HSE06 predicts that D022 tantalum trialuminide [I4/mmm] has an electronic DOS in a window of about ±0.2 eV centered on the Fermi energy of 0.108 states/eV per atom.
HSE06 predicts that AlAuS2 [P6_3/mmc] has a calculated Eg of 2.44 eV.
HSE06 gives AuAgY2Te [Amm2] an electronic DOS in a window of about ±0.4 eV centered on the Fermi energy of 0.688 states/eV per atom and an excess enthalpy over a mechanical mixture of P-6m2 Y2Ag2Te and P-6m2 Y2Au2Te of -1.917 meV/atom.
PET-MAD-S 1.6 (machine-learned potential) gives CsRb2AuF4 [Imm2] (remark: without LO-TO splitting) a highest Γ-point phonon frequency of 341 cm-1.
HSE06 gives GeSiC3 [R-3m] a calculated Eg (direct) of 1.719 eV.
GAM predicts that AlNi2Zr2Sb [I-42d] (remark: doubtful) has an electron effective mass of 0.55 mₑ.
HSE06 predicts that Al2B4As5P [Cm] has an atomic volume of 16.1 Å3/atom.
r2SCAN predicts that Ba3STe2 [I4/mmm] has a lowest zone-centre optic mode frequency (negative when imaginary) of 38.02 cm-1, a mean phonon thermal conductivity κph at a temperature of 300 K of 2.098 W/m·K, a lattice thermal conductivity perpendicular to the c axis at 300 K of 2.531 W/m·K and an average κL at 300 K (isotopically pure) of 2.119 W/m·K.